{"formula": "amorphous form of InGaZnO4", "case": "In atom (neighbours O at 2.12, 2.14, 2.20 and 2.25 Å; H at 1.87 Å; nearest metal Zn at 2.98 Å; 1.87 Å from the defect) at an O vacancy holding one H (charge +1; as H on metal; the missing O was bonded to 2 In and 2 Zn; nearest metals In at 2.0 Å, Zn at 2.2 Å, Zn at 2.2 Å, In at 2.6 Å and Zn at 3.2 Å)", "xc": "DFT (r2SCAN)", "remark": "such values missed their lab check, which had only other elements; a learned potential made the glass", "quadrupole coupling constant C_Q of ¹¹⁵In [MHz]": 284, "EFG asymmetry parameter η": 0.38}